Q: What does CCSD(T)//ωB97X-D3(BJ) give for the gas-phase dissociative electron attachment e⁻ + HfCl2(OEt) → HfCl(OEt) + Cl⁻ (remark: not checked against measurements; the spin-orbit correction may lower a closed shell slightly too much)?
A: The Eth (thermochemical, 0 K) is 1.46 eV.

Task: estimate the B2GP-PLYP-D3(BJ)//ωB97X-D3(BJ) result for the gas-phase ion-pair formation e⁻ + MoCl3(OiPr) → MoCl2(OiPr)⁺ + Cl⁻ + e⁻ (remark: not checked against measurements).
Answer: Eth (thermochemical, 0 K) 7.57 eV

Task: estimate the B2GP-PLYP-D3(BJ)//ωB97X-D3(BJ) result for the gas-phase dissociative ionization e⁻ + Sn(OH)(dmamp) → Sn(OH)⁺ + dmamp + 2 e⁻ (dmamp: 1-dimethylamino-2-methyl-2-propoxo) (remark: not checked against measurements).
Answer: Eth (thermochemical, 0 K) 11.08 eV

Task: estimate the r2SCAN-D4//ωB97X-D3(BJ) result for the gas-phase dissociative electron attachment e⁻ + Hf(OiPr)3 → Hf(OiPr)2 + OiPr⁻ (remark: not checked against measurements).
Answer: Eth (thermochemical, 0 K) 3.59 eV